Computed values

TaMoS$_{2}$Se$_{2}$ (P-6m2), neutral Se-site vacancy (VSe), 24-atom supercell by rev-vdW-DF2 -> mean density of states in a window of roughly ±0.4 eV centred on E$_{F}$ 0.437 states/eV per atom
AgO (P42/mmc) by TPSS (remark: doubtful: the average over energy may be far from the value at the Fermi level itself, and can even change the other way) -> mean density of states in a window of roughly ±0.4 eV centred on E$_{F}$ 0.489 states/eV per atom
ordered W$_{0.5}$Mo$_{0.5}$PI (Pmc2$_{1}$) by r²SCAN+D3(BJ) -> mean density of states in a window of roughly ±0.4 eV centred on E$_{F}$ 0.545 states/eV per atom
LaRh$_{3}$B (Pm-3m) by r²SCAN (remark: doubtful) -> mean density of states in a window of roughly ±0.4 eV centred on E$_{F}$ 0.529 states/eV per atom